Computed values

| Crystal | Symmetry | Functional | Result |
|---|---|---|---|
| Ag₂O₃ | #43 | DFT (r2SCAN) | largest longitudinal e 0.32 C/m²; largest longitudinal d 3.8 pC/N; largest shear d 8.6 pC/N; size of hydrostatic d 1.2 pC/N; largest longitudinal g 30.7 mV m/N; largest thickness coupling k2 0.7 % |
| NiMn₂SnO₆ | #1 | r2SCAN+U and HSE06 | largest longitudinal e 0.39 C/m²; largest longitudinal d 3.1 pC/N; largest shear d 5.8 pC/N; size of hydrostatic d 1.1 pC/N; largest longitudinal g 30.0 mV m/N; largest thickness coupling k2 0.5 % |
| MgInAlS₄ | #82 | DFT (r2SCAN) | largest longitudinal e 0.31 C/m²; largest longitudinal d 5.4 pC/N; largest shear d 11.4 pC/N; size of hydrostatic d 0.0 pC/N; largest longitudinal g 79.3 mV m/N; largest thickness coupling k2 1.8 % |
| ordered RuAs₀.₅P₁.₅ | #6 | DFT (r2SCAN) | largest longitudinal e 0.11 C/m²; largest longitudinal d 0.4 pC/N; largest shear d 0.8 pC/N; size of hydrostatic d 0.4 pC/N; largest longitudinal g 1.4 mV m/N; largest thickness coupling k2 0.0 % |
| MnTiVSe4 | Cm | r2SCAN+U and PBEsol+U | largest longitudinal e 0.61 C/m²; largest longitudinal d 7.6 pC/N; largest shear d 15.7 pC/N; size of hydrostatic d 3.8 pC/N; largest longitudinal g 41.3 mV m/N; largest thickness coupling k2 2.2 % |
| Zn₄B₆O₁₂Te | #217 | DFT (r2SCAN) | largest longitudinal e 0.05 C/m²; largest longitudinal d 0.2 pC/N; largest shear d 0.4 pC/N; size of hydrostatic d 0.0 pC/N; largest longitudinal g 3.2 mV m/N; largest thickness coupling k2 0.0 % |
| NdP3O9 | C2221 | DFT (r2SCAN) | largest longitudinal e 0.02 C/m²; largest longitudinal d 0.7 pC/N; size of hydrostatic d 0.0 pC/N; largest thickness coupling k2 0.0 %; largest shear thickness coupling k2 0.3 %; largest clamped film e31f 0.12 C/m² |
| CsErSiS₄ | #19 | r2SCAN+rVV10 and r2SCAN | largest longitudinal e 0.00 C/m²; largest longitudinal d 0.3 pC/N; largest shear d 3.3 pC/N; size of hydrostatic d 0.0 pC/N; largest longitudinal g 4.0 mV m/N; largest thickness coupling k2 0.0 % |
| ordered Mg₀.₅Hg₀.₅Se | #31 | r2SCAN+rVV10 and r2SCAN | largest longitudinal e 0.34 C/m²; largest longitudinal d 8.7 pC/N; largest shear d 19.2 pC/N; size of hydrostatic d 1.0 pC/N; largest longitudinal g 73.5 mV m/N; largest thickness coupling k2 1.3 % |
| La₂Se₂S | #36 | r2SCAN+rVV10 and r2SCAN | largest longitudinal e 0.37 C/m²; largest longitudinal d 11.7 pC/N; largest shear d 16.2 pC/N; size of hydrostatic d 1.6 pC/N; largest longitudinal g 65.9 mV m/N; largest thickness coupling k2 1.0 % |
| BaDyFe₄O₇ | #1 | r2SCAN+U and HSE06 | largest longitudinal e 1.58 C/m²; largest longitudinal d 16.7 pC/N; largest shear d 35.5 pC/N; size of hydrostatic d 3.8 pC/N; largest longitudinal g 81.7 mV m/N; largest thickness coupling k2 7.2 % |
| Rb2S5 | P212121 | r2SCAN+rVV10 and r2SCAN | largest longitudinal e 0.01 C/m²; largest longitudinal d 0.8 pC/N; size of hydrostatic d 0.0 pC/N; largest thickness coupling k2 0.0 %; largest shear thickness coupling k2 0.4 %; largest clamped film e31f 0.08 C/m² |